Simulation summary

Q: What does r²SCAN+D3(BJ) give for S in Pnnm (+1.6% biaxial strain in the (010) plane)?
A: The computed band-gap energy is 2.38 eV.
Measurements on unstrained S (native sulfur, Fddd) find a band gap of 2.6 eV (approximate).

Q: What does HSE06 give for Co₂Pb₃Y₃ in C2/m?
A: The computed band-gap energy is 0.00 eV.

Task: estimate the HISS+SOC result for AgAu₂Pb in Cmc2₁.
Answer: computed band-gap energy 0.00 eV

Task: estimate the HSE06 result for scheelite-type O₄SrW (strained +3% in shear between [001] and [100]).
Answer: computed band-gap energy 5.95 eV